Computed values

[r2SCAN] orthorhombic Cu2PdLa5 (space group Fmmm), Zn on the Pd site (Zn_Pd), 1/4 substitution: electronic density of states near the Fermi level (within about 0.4 eV) = 1.156 states/eV per atom